- hexagonal LaFe2Sn (space group P63/mmc, hexagonal): PBEsol lowest zone-centre optic mode frequency (negative when imaginary) -62.84 cm⁻¹